Calculations on cadmium on the tungsten site (Cd_W) in hexagonal WC (1 of 18 replaced) with r2SCAN yield an a of 2.930 Å, a unit cell dimension c of 2.835 Å, a ⟨dNN⟩ (dopant site, 6-fold coordination) of 2.355 Å and a volumetric strain based on volume per atom of 1.224 %.

With PBEsol, we obtain for In substituting for Co in Ba2UCoO6 (space group Fm-3m) (1 in 4) an a of 8.350 Å, a ⟨dNN⟩ (dopant site, 6-fold coordination) of 2.103 Å and a volumetric strain based on volume per atom of 2.959 %.

With r2SCAN+D3(BJ), we obtain for sulfur on the tellurium site (S_Te) in PtTe (space group R-3m, #166) (1 of 14 replaced) an a of 3.935 Å, a unit cell dimension c of 20.09 Å, a ⟨dNN⟩ (dopant site, 3-fold coordination) of 2.354 Å and a volumetric strain based on volume per atom of -1.539 %.

With HSE06, we obtain for Li₂In₂STe₃ (space group C2, #5) an a of 13.62 Å, a lattice parameter b of 6.352 Å and a unit cell dimension c of 6.224 Å.

With r2SCAN, we obtain for silver on the zinc site (Ag_Zn) (next to 2 Sc, 2 Y and 10 Zn) in YScZn₆ (space group P4/mmm, #123) (1 of 24 replaced) an a of 4.554 Å, a unit cell dimension c of 6.470 Å, a ⟨dNN⟩ (dopant site, 14-fold coordination) of 2.991 Å and a volumetric strain based on volume per atom of 0.619 %.

With r2SCAN, we obtain for gallium on the aluminum site (Ga_Al) in In₂Al (space group C2/c, #15) (1 of 8 replaced) an a of 9.038 Å, a lattice parameter b of 7.045 Å, a unit cell dimension c of 5.653 Å, a ⟨dNN⟩ (dopant site, 10-fold coordination) of 2.985 Å and a volumetric strain based on volume per atom of 0.206 %.

Calculations on Zr₃Co₂PdAl₃ (space group P31m, #157) with r2SCAN yield an a of 6.980 Å and a unit cell dimension c of 3.475 Å.

With r2SCAN, we obtain for S substituting for As (next to 1 Al and 3 In) in In2AlAs2Sb (space group Cm) (1 in 12) an a of 14.34 Å, a lattice parameter b of 4.310 Å, a unit cell dimension c of 6.115 Å, a ⟨dNN⟩ (dopant site, 4-fold coordination) of 2.628 Å and a volumetric strain based on volume per atom of 0.553 %.